DFT results

SrLa2Se4 (space group Cmcm) | r²SCAN+rVV10 shifted to the HSE06 gap | refractive index along the a axis at 589 nm 2.67 | index of refraction along b at a wavelength of 589 nm 2.66 | refractive index n_c at 589 nm 2.60
Li2CuFeO4 (space group P2/m) | r²SCAN+U shifted to the HSE06 gap | refractive index at 589 nm normal to the ab plane 2.53 | index of refraction along b at a wavelength of 589 nm 2.79 | refractive index along the a axis at 589 nm 2.91
CeSe4Cl6 (space group P-1) | r²SCAN+rVV10 shifted to the HSE06 gap | refractive index n for 589 nm light polarised at 34° to the c axis 2.14 | refractive index at 589 nm in a direction 47° from the a axis 3.13 | 589 nm refractive index along an indicatrix axis inclined at 29° to b 3.24
K3ScNb2O8 (space group P-3m1) | r²SCAN shifted to the HSE06 gap | ordinary refractive index at 589 nm 1.82 | refractive index n_c at 589 nm 1.90
LaNpF6 (space group Imm2) | r²SCAN shifted to the HSE06 gap | refractive index along the a axis at 589 nm 1.67 | index of refraction along b at a wavelength of 589 nm 1.67 | refractive index n_c at 589 nm 1.66
SiSb (space group C2/m) | r²SCAN+rVV10 shifted to the HSE06 gap | refractive index at 589 nm in a direction 12° from the a axis 4.21 | refractive index n for 589 nm light polarised at 27° to the c axis 4.32 | index of refraction along b at a wavelength of 589 nm 4.52
FeTaO4 (space group P2/c) | r²SCAN+U shifted to the HSE06 gap | index of refraction along b at a wavelength of 589 nm 2.27 | refractive index approximately perpendicular to (001) at a wavelength of 589 nm 2.34 | refractive index at 589 nm in a direction 8° from the a axis 2.38
Rb2MgBr4 (space group P21/m) | r²SCAN+rVV10 shifted to the HSE06 gap | index of refraction along b at a wavelength of 589 nm 1.68 | refractive index at 589 nm for light polarized almost perpendicular to the bc plane 1.68 | refractive index n for 589 nm light polarised at 3° to the c axis 1.69